Simulation summary

Task: estimate the r2SCAN, harmonic result for CaPd4Ge2 (calcium palladium germanide) (P42/mnm, no. 136) (element: Pd).
Answer: root-mean-square displacement of Pd along one axis at 298 K by r2SCAN 0.087 Å